Calculated properties

At the transition-state theory on r2SCAN+rVV10 level, the reaction Co(CO)3(NO) → O* + C3CoNO3* at a full inhibitor layer of aniline (bound by aniline → C6H6N* + ½ H2; 4.5 per nm²), less one molecule per cell, on clean TiN(100) surface (A = 1.78 nm², P = 10 Pa) (remark: not checked against measurements; from a constrained structure, not a true saddle; the top may be a constrained point on the way into the layer; with estimated vibrations) shows an Arrhenius Ea of the reaction from the adsorbed state at 250 °C of 0.15 eV, a log10 of the first-order pre-exponential factor for reaction of the adsorbed species in s⁻¹ at 250 °C of 11.0, a decadic logarithm of the rate coefficient in s⁻¹ for reaction out of the adsorbed state at 250 °C of 9.6, a log10 of the backward rate constant (s⁻¹) at 250 °C of -2.7 and a log10 of the probability of reaction per gas-surface collision at 250 °C of -3.1. At the r2SCAN+rVV10 level, MoCl5 adsorbed on a full inhibitor layer of aniline (bound by aniline → C6H6N* + ½ H2; 3.5 per nm²), less one molecule per cell, on (110)-oriented W with a (2×1) superstructure of O in threefold hollows (one O per two surface W atoms) (slab cell with a surface area of 1.70 nm²) shows a minimum interatomic distance between Cl of the adsorbed molecule and H of the inhibitor layer of 2.04 Å, a shortest Cl–W distance between the molecule and the surface (Cl in the molecule, W in the surface) of 2.60 Å, a z(Mo, precursor) − z(top heavy atom, undisturbed layer) of -0.7 Å and a q_Bader of the adsorbed molecule of -0.77 e. According to transition-state theory on optB88-vdW//r2SCAN+rVV10, the reaction Ru(tmm)(CO)3 → Ru(tmm)(CO)2* + CO* (Ru(tmm)(CO)3 = tricarbonyl(trimethylenemethane)ruthenium) at a full inhibitor layer of pinacolborane (bound by HBpin → BC6H12O2* + ½ H2; 2.5 per nm²) on bare Ru(0001) (1.57 nm² cell, gas at 10 Pa) (remark: not checked against measurements; from a constrained structure, not a true saddle; the final products' energy is unknown; the inhibitors move aside, over an unknown barrier; the top may be a constrained point on the way into the layer; with estimated vibrations) has a log10(r_net / s⁻¹) per site at 150 °C, competing reactions neglected of -39.0, a log10(r_net / s⁻¹) per site at 250 °C, competing reactions neglected of -31.7 and a log10(r_net / s⁻¹) per site at 350 °C, competing reactions neglected of -26.7. According to ωB97M-V//r2SCAN+rVV10, the reaction C6H6N* + H2 → aniline + H* at a full inhibitor layer of aniline (bound by aniline → C6H6N* + H*; 1.4 per nm²) on dried amorphous SiO2, with strained, exposed Si and 1.4 free OH per nm² (1.45 nm² cell) (remark: r2SCAN+rVV10 missed its lab check on layers' densities and losses; a higher saddle may lie on the way; a lower path may exist; one patch of a glass that a learned potential made; the slab has a lower form) has a transition-state energy relative to the adsorbed state of 2.46 eV and a ΔETS (vs. separated reactants) of 2.38 eV. According to transition-state theory on ωB97M-V//r2SCAN+rVV10, the reaction O-[C3H9Si]* + HfCl4 → O-HfCl3* + [C3H9Si]Cl at a full inhibitor layer of (dimethylamino)trimethylsilane (bound by SiMe3(NMe2) + H* → SiC3H9* + C2H7N; 3.1 per nm²) on hydroxylated monoclinic HfO2(-111), with 2.3 terminal OH and 2.3 bridging OH per nm² (1.31 nm² cell, gas at 10 Pa) (remark: not checked against measurements; a higher saddle may lie on the way; with estimated vibrations) has an Arrhenius Ea of the reaction from the adsorbed state at 250 °C of 2.29 eV, a decadic logarithm of the rate coefficient in s⁻¹ for reaction out of the adsorbed state at 250 °C of -10.9 and a log10 of the probability of reaction per gas-surface collision at 250 °C of -24.6. At the transition-state theory on rev-vdW-DF2//r2SCAN+rVV10 level, the reaction [C2H5S]* + HfCl4 → Cl* + [C2H5S]HfCl3 at a full inhibitor layer of diethyl disulfide (bound by Et2S2 → 2 C2H5S*; 2.7 per nm²) on bare Cu(111) (1.48 nm² cell, gas at 10 Pa) (remark: not checked against measurements; from a constrained structure, not a true saddle; the products lie above the transition state; the separated products may be too high; the top may be a constrained point on the way into the layer; with estimated vibrations) shows a log10(r_net / s⁻¹) per site at 150 °C, competing reactions neglected of -2.5, a log10(r_net / s⁻¹) per site at 250 °C, competing reactions neglected of -0.9 and a log10(r_net / s⁻¹) per site at 350 °C, competing reactions neglected of 0.1. At the transition-state theory on optB88-vdW//r2SCAN+rVV10 level, the reaction MoCl5 → MoCl4* + Cl* at a full inhibitor layer of 3-hexyne (bound by hexyne + H* → C6H11*; 2.7 per nm²), less one molecule per cell, on W native oxide, modeled as a-WO3 with 4.1 OH/nm² (A = 1.46 nm², P = 10 Pa) (remark: not checked against measurements; one patch of a glass that a learned potential made; the product can fall back, so it assumes a further step that takes 1 s; with estimated vibrations) shows a log10(r_net / s⁻¹) per site at 250 °C, competing reactions neglected of -2.8, a log10(r_net / s⁻¹) per site at 400 °C, competing reactions neglected of -5.2 and a log10(r_net / s⁻¹) per site at 550 °C, competing reactions neglected of -6.7.